PBE run on thortveitite-type indium germanate [C2/m], 6 GPa finished: electron effective mass = 0.24 m_e
PBE run on PbCdS2 [R-3m], on the lattice of PbCdSe2 (remark: doubtful) finished: electron effective mass = 0.24 m_e